{"compound": "CsPrCdTe₃", "space_group": "Cmcm, no. 63", "method": "r²SCAN+rVV10", "κL along the highest-κ direction at 300 K (r2SCAN, BTE) [W m⁻¹ K⁻¹]": 1.37}
{"compound": "KAs", "space_group": "P2₁2₁2₁, no. 19", "method": "r2SCAN meta-GGA", "κL along the highest-κ direction at 300 K (r2SCAN, BTE) [W m⁻¹ K⁻¹]": 1.01}